First-principles data

At the mBJ level, tetragonal Ga₄AsP₂Bi (P4̄2m) shows an average electron effective mass of 0.11 mₑ.
According to DFT (PBEsol), tetragonal Na₃LiBe₄Sb₄ (I4mm) (remark: doubtful) has an average electron effective mass of 0.35 mₑ.